Computed values

Compound, Space group, Theory, Result
GaV₂N, R3̄m, DFT (r2SCAN), ⟨q_Bader⟩(V) 1.21 e; ⟨q_Bader⟩(Ga) -0.66 e; ⟨q_Bader⟩(N) -1.75 e
Ga₃Nb₂, Fdd2, DFT (r2SCAN), ⟨q_Bader⟩(Nb) 0.79 e; ⟨q_Bader⟩(Ga) -0.53 e
LaCa₂SbN, P4/mmm, DFT (r2SCAN), ⟨q_Bader⟩(Ca) 1.34 e; ⟨q_Bader⟩(La) 1.40 e; ⟨q_Bader⟩(Sb) -2.13 e; ⟨q_Bader⟩(N) -1.96 e
Y3RhPt2ZnSn2, Amm2, DFT (r2SCAN), ⟨q_Bader⟩(Y) 1.74 e; ⟨q_Bader⟩(Rh) -1.23 e; ⟨q_Bader⟩(Pt) -1.85 e; ⟨q_Bader⟩(Zn) -0.13 e; ⟨q_Bader⟩(Sn) -0.07 e
C22H14Br2F4N6O2Zn, C2, r²SCAN+rVV10, ⟨q_Bader⟩(Zn) 1.10 e; ⟨q_Bader⟩(C) 0.49 e; ⟨q_Bader⟩(O) -1.21 e; ⟨q_Bader⟩(N) -1.32 e; ⟨q_Bader⟩(H) 0.17 e; ⟨q_Bader⟩(Br) -0.60 e
AgCr4SnSe8, F-43m, DFT (r2SCAN), ⟨q_Bader⟩(Ag) 0.35 e; ⟨q_Bader⟩(Cr) 1.26 e; ⟨q_Bader⟩(Sn) 1.09 e; ⟨q_Bader⟩(Se) -0.81 e
RaGa2, P6/mmm, DFT (r2SCAN), ⟨q_Bader⟩(Ra) 1.23 e; ⟨q_Bader⟩(Ga) -0.62 e
Ga₂Sr₃N₄, C2/c, DFT (r2SCAN), ⟨q_Bader⟩(Sr) 1.46 e; ⟨q_Bader⟩(Ga) 1.42 e; ⟨q_Bader⟩(N) -1.80 e